Simulation summary

When Bi1 K2 Na1 (F-43m) is calculated with GGA-PBEsol, the average volume per atom is 34.3 Å3/atom. We ran PET-MAD-S 1.6 (machine-learned potential) on ordered K₂S₀.₅Se₀.₅ (P4/mmm) and found that its single-crystal elastic constant C44 is 7.90 GPa, its ν_H is 0.293, its polycrystalline longitudinal elastic wave velocity v_l is 3.846 km s⁻¹, its transverse elastic wave velocity in the polycrystal is 2.080 km s⁻¹ and its θ_D from elastic constants is 210.4 K.